We ran DFT (PBEsol) on ZnTlGaO₄ (No. 160) and found that its cell volume per atom is 12 Å3/atom.
When Pd₅IrGeSi₂ (No. 38) (biaxially strained by -3% in the (010) plane) is calculated with DFT (PBE), the cell volume per atom is 15 Å3/atom.
When Ti₂SiGe (No. 10) (ε_[100] = -2.4%, uniaxial) is calculated with DFT (PBEsol), the cell volume per atom is 15 Å3/atom.
We ran PET-MAD-S 1.6 (machine-learned potential) on Ga₆P₂AsSb₃ (No. 6) (biaxially strained by -2.4% in the (001) plane) and found that its cell volume per atom is 24 Å3/atom.